Computed values

formula  symmetry  system  functional  remark  result
a-HfO₂ (initially 6.7 OH/nm²) with 3.3 OH/nm² replaced by F  -  reaction OH(surface) + HF(g) → F(surface) + H2O(g), cell area 1.20 nm²  (RPA+rSE)@PBEsol//r2SCAN+rVV10  not checked against measurements; a rebuilt layer, which a real surface needn't reach; one patch of a glass that a learned potential made; rSE may overbind here  average reaction energy from zero to this coverage -0.53 eV
alpha-alumina  -  Er substituting for Al (ErAl)  DD-RSH-CAM  the carriers may be the host's own  emission FWHM at room temperature for electron capture in charge state +1 0.93 eV
Nb-doped 2H-MoS₂ (P63/mmc) with 4.17% of Mo sites substituted (7.7×10²⁰ cm⁻³)  -  periodically doped bulk layered solid, neutral dopants, cell held at the pristine r2SCAN+rVV10 size and shape, no spin-orbit interaction  TASK on r2SCAN+rVV10 geometries  the same calculation in HSE06 missed its lab check; the band edge that is followed isn't the host's outermost in this method  calculated bandgap shift upon doping, measured between the host-like band edges -0.056 eV
bare TiN(100) compared with a-Si₃N₄ terminated by 4.3 NH₂ and 4.3 NH groups per nm²  -  initial uptake of MoF6 after the inhibitor butanethiol (100 Pa; a full layer wherever it stays), under 10 Pa of precursor  transition-state theory on rev-vdW-DF2//r2SCAN+rVV10 (no better than guessing on published processes)  this method missed its lab check on sticking probabilities; first steps on ideal surfaces, not a film's selectivity; one patch of a glass that a learned potential made; the slab has a lower form; this approach missed its lab check on selectivity; uptake on TiN(100) is rough  log₁₀ of the uptake-rate ratio of TiN(100) to Si₃N₄ at 250 °C -14.7
amorphous fluorinated silicon oxide (SiOF) with 7 at.% fluorine (simulation cell Si₃₆F₈O₆₈)  -  one Xe atom  r2SCAN on r2SCAN+rVV10 geometries  not checked against measurements; the glass is a bond-switching model  activation energy for permeation, from the gas phase to the top of the easiest path through the glass (median of 5 cells) 1.82 eV; diffusion energy barrier ΔE_diff (top of the easiest pathway through the glass, with the lowest-energy site as zero), median value for 5 cells 1.70 eV
gas-phase reaction SiH2(NHtBu)2 → SiH(NHtBu) + tBuNH2  -  -  PBE0-D3(BJ)  not checked against measurements  Δ‡H at 298 K (one step) 277.5 kJ/mol; STS − S_reactants at 298 K and 1 bar, single step 4 J/(mol K)
pristine Co(0001)  -  reaction Hf(NMe2)4 → C8H23HfN4* + H* (by C-H scission; Hf(NMe2)4 = tetrakis(dimethylamido)hafnium) at a full inhibitor layer of acetylacetone (enol) (bound by Hacac → C5H7O2* + ½ H2; 2.7 per nm²), surface cell area 1.47 nm², p = 10 Pa  transition-state theory on r2SCAN+rVV10  not checked against measurements; a product has no bond to the surface, and might desorb; from a constrained structure, not a true saddle; the inhibitors move aside, over an unknown barrier; with estimated vibrations  log10(k_−1/s⁻¹) for the reverse step at 250 °C 5.5
the gas-phase reaction Mg(NMe2)2 → MgH(NMe2) + MeN=CH2  -  -  ωB97M-V//PBE0-D3(BJ)  not checked against measurements; the saddle lies below the separated products  Δ‡H at 298 K (one step) 121.6 kJ/mol; one-step Gibbs energy of the transition state relative to the reactants at 298 K and 1 bar 120 kJ/mol; one-step Gibbs energy of the transition state relative to the reactants at 500 K and 1 bar 118 kJ/mol; one-step Gibbs energy of the transition state relative to the reactants at 700 K and 1 bar 117 kJ/mol
SiO₂/Si(001) stack (structure 2)  -  interstitial H (charge 0; spin moment 1 μB; 1.9 Å into the Si from the interface; nearest its centre are H at 0.0 Å, Si at 1.5 Å and Si at 2.3 Å) in a stack  PBEsol on HSE06 geometries  atoms' shifts narrowly missed their lab check; one small model of the interface  initial-state Si 2p core-level shift (CLS) in binding energy due to the defect for a single atom at 3.3 Å from its centre (lower in value of 2 inequivalent sites there) -0.16 eV; defect-induced chemical shift of the silicon 2p binding energy (initial state, one atom, higher-valued of 2 environments at 3.3 Å from the defect centre) 0.19 eV; defect-induced initial-state ΔEB(O 1s) for one atom at a distance of 3.5 Å from the defect center 0.00 eV; defect-induced initial-state ΔEB(Si 2p) for one atom at a distance of 3.6 Å from the defect center -0.05 eV; defect-induced initial-state ΔEB(O 1s) for one atom at a distance of 3.7 Å from the defect center 0.05 eV; defect-induced initial-state ΔEB(Si 2p) for one atom at a distance of 3.7 Å from the defect center 0.01 eV
a-HfO₂ on monolayer MoS₂  -  O atom (bonded to 1 O at 1.46 Å and 3 Hf at 2.21 to 2.38 Å; 1.5 Å from the defect's centre; 2.7 Å into the amorphous HfO2 from the interface) at an O dangling bond (backed by two Hf) (charge +1; 1.8 Å into the amorphous HfO2 from the interface) in a stack  PBEsol ΔSCF on HSE06+D3(BJ) geometries  atoms' shifts narrowly missed their lab check; one small model of the interface  EB(O 1s, with defect) − EB(O 1s, same atom without defect) 2.37 eV; initial-state component of the O 1s CLS vs. the same atom in the defect-free cell 2.52 eV; final-state contribution to the O 1s core-level shift relative to the same atom without the defect -0.15 eV
bixbyite indium oxide  No. 206  Y substituting for In (YIn), most stable configuration of each charge state  HSEsol  the supercell may bias an open shell's anisotropy; not checked against measurements  lowest of the three principal elastic dipole components, charge +1, Fermi level pinned to the VBM (positive = lattice dilation) 2.2 eV; intermediate principal double-force moment of the defect (elastic dipole, positive = expansive), charge +1, Fermi level at the top of the valence band 8.1 eV; P1 in the +1 charge state for EF = Ev (elastic dipole principal values ordered P1 ≥ P2 ≥ P3, positive for dilatation of the crystal) 10.0 eV
reaction of aqueous HF plus H₃O⁺ that breaks the Ta–N bond in a TaO(OH)₂-NHTaO(OH)₂ cluster representing the oxidized surface of tantalum nitride  -  route starting with metal binding of the new group, in 1 M pre-associated etchant with 3 extra explicit solvent waters  ωB97M-V/C-PCM//B3LYP-D4  this method missed its lab check; the metal has fewer neighbors than in many solids, so may react far more easily than its film; the metal may hold too few waters; ωB97M-V's barriers on metals are below measured ones; forms with a further bridge, which can be much lower, were left out  ΔG‡(25 °C, largest rise from reactants or any earlier minimum) 63.9 kJ/mol; log10 of the pseudo-first-order Eyring rate constant per bond in s⁻¹ at 25 °C and 1 mol/L preassociated etchant 1.6
threefold-coordinated N with a dangling bond (bonded to two Si and one Al) near Si₃N₄/Al₀.₂₅Ga₀.₇₅N interfaces on polar Al₀.₂₅Ga₀.₇₅N faces  -  1.1 Å into the amorphous Si3N4 from interface 1, the metal face, (0001), of Al0.25Ga0.75N against Si3N4  HSE06  one site in one model; the carrier is trapped on other atoms nearby  integrated spin density in charge state 0 1 μ_B; d_min of the N atom (bond to Si, q = 0) 1.734 Å; IAO charge on the nitrogen atom (q = 0) -1.04 e; largest atomic Hirshfeld spin population, on N, charge state 0 0.54 μ_B
the reaction Al(CH3CH(CH2)CH3)(hfac)* → Al(hfac)* + CH3CH(CH2)CH3* on Al-terminated θ-CuAl2(001)  -  hfac: hexafluoroacetylacetonate  RPBE//rev-vdW-DF2  this method puts whole depositions too far uphill  surface reaction energy ΔE, each adsorbate in its own cell 0.95 eV
free-standing rutile (P42/mnm) TiO₂(101) slab with 3 cation layers  -  zero adsorbate coverage  r2SCAN on r2SCAN+rVV10 geometries  not checked against measurements; these methods wrongly put other TiO2 phases below rutile  total energy referenced to the bulk rutile structure (space group P42/mnm) 719.1 meV per cation
amorphous oxide of Ga and Zn in the atomic ratio 1:1  -  Ga atom (bonded to 4 O at 1.86 to 1.87 Å), pristine, quenched model 2  LAK on r2SCAN geometries  such values missed their lab check; a learned potential made the glass  gallium-71 quadrupolar coupling C_Q -8.0 MHz
zinc-blende AlP  F-43m  In on Al's site, neutral, 1e20 defects/cm³  HSE06 (partly with r2SCAN force constants) + T-matrix and Boltzmann transport  the same calculation in r2SCAN missed its lab check  ⟨τph-def⁻¹⟩ at 1 THz 0.51 ns⁻¹; ⟨τph-def⁻¹⟩ at 1.5 THz 4.9 ns⁻¹; ⟨τph-def⁻¹⟩ at 2 THz 58 ns⁻¹; ⟨τph-def⁻¹⟩ at 3 THz 110 ns⁻¹; ⟨τph-def⁻¹⟩ at 4 THz 67 ns⁻¹; ⟨τph-def⁻¹⟩ at 6 THz 62 ns⁻¹
extra calcium atom in amorphous hydrogenated silicon carbide (a-SiC:H) with H content of 42%  -  in the 0 charge state, mean over the most stable site of each cell  r2SCAN  not checked against measurements; the glass is a bond-switching model; the glass settled further in some cells  solution energy referenced to bulk Ca -0.09 eV; solution energy (atomic Ca reference) -2.20 eV
clean p(2×2)-reconstructed Si(100) surface with asymmetric dimers  -  band of the N-C stretch of CH3 bonded to N (mixed with the rock of CH3 bonded to C; the lower in wavenumber of 2 such; 2 modes per cell) at the reacting site after the step Hf(NEtMe)4 → Hf(NEtMe)3* + NEtMe*, simulation cell of 1.2 nm²  r2SCAN+rVV10  the product may have lower forms  ω_harm (intensity-weighted mean) 981 cm^-1
borophosphosilicate glass with three B and two P to 14 Si (modelled as Si28B6P4O75)  -  reaction Si-O + H2 → Si-H + H-O of one molecule with one Si-O bond, mean over 3 typical bonds  r2SCAN on r2SCAN+rVV10 geometries  barely checked against measurements; the glass is a bond-switching model; probably about 0.2 eV too low, to judge by coupled cluster on molecules; at some sites a higher saddle may lie on the way  ΔE‡ (relative to the separated gas molecule and glass) 2.75 eV; barrier height from the molecule's lowest-energy configuration adjacent to the bond 2.58 eV
perovskite SrTiO₃ with 1 Ti replaced by Hf in a supercell of 4 formula units  -  (001)-oriented film clamped to a SrMoO₃ substrate lattice, P1 phase, pseudocubic axes with a ≤ b, monodomain at 0 K and fixed strain  r2SCAN+rVV10 with its own Born charges and ε∞  this method missed its lab check; for one orientation of the dopants; the cell is polar, so this may be a frozen ferroelectric's response; omits the quantum motion that keeps real SrTiO3 non-polar  static dielectric constant along a 75.4; static permittivity εb 80.2; static dielectric tensor component εcc 51.0
an extra K atom in amorphous Y2O3  -  charge +1, mean over cells' lowest sites  r2SCAN  this method missed its lab check; a learned potential made the glass  first-neighbour distance of the K atom 2.51 Å
AlN  P63mc  cleavage through a sheet of interstitial H in the (10-10) plane, wurtzite structure, 6.47 H per nm² or 1 per primitive cell of the plane, neutral cell, cut between atomic planes 1.79 Å apart, with Al and N outermost on both sides  r2SCAN  -  unrelaxed cleavage energy at full separation 4.833 J m-2
the gas-phase dissociation V(OMe)⁺ → V + OCH3⁺ (rearranged)  -  -  ωB97M-V//ωB97X-D3(BJ)  not checked against measurements; a ground state's spin is unsure  dissociation energy (T = 0 K) 4.47 eV